DFT results

We ran r2SCAN on a neutral missing ruthenium atom (VRu) in B2 RuGa (calculated in a cell of 32 atoms) and found that its mean radial displacement of the defect's first coordination shell (positive outward) is -0.013 Å and its maximum atomic displacement in the host lattice is 0.017 Å.